First-principles data

RPBE//rev-vdW-DF2 run on Al–Cl bond cleavage (Al(N(CH3)2)3Cl* → Al(N(CH3)2)3* + Cl*) on the Al/Co termination of CoAl(110) finished: intrinsic activation energy of the surface step, from the adsorbed reactant = 0.22 eV
rev-vdW-DF2 run on the reaction Ti(HBr)NBr3* → TiNBr3* + HBr* on N/Ti-terminated TiN(100) (remark: this method missed its lab check; freeing the products takes more than this barrier; only an estimate, as no saddle converged; a reactant or product has no intact minimum) finished: intrinsic activation energy of the surface step, from the adsorbed reactant = 0.14 eV
optB88-vdW//rev-vdW-DF2 run on the reaction CH2NH* → CH2N* + H* on Si/Ti-terminated C54-TiSi2(131) (axes a < b < c) (remark: the same calculation in rev-vdW-DF2 missed its lab check) finished: intrinsic activation energy of the surface step, from the adsorbed reactant = 1.44 eV, E_TS − E(gas-phase reactant) = -0.79 eV
optB88-vdW//rev-vdW-DF2 run on reaction Al(N(CH3)2)2(CH3)* → Al(N(CH3)2)2* + CH3* on Al-terminated γ-TiAl(110) (remark: the same calculation in rev-vdW-DF2 missed its lab check; the saddle has no imaginary mode on a rigid slab) finished: intrinsic activation energy of the surface step, from the adsorbed reactant = 0.80 eV, E_TS − E(gas-phase reactant) = -1.89 eV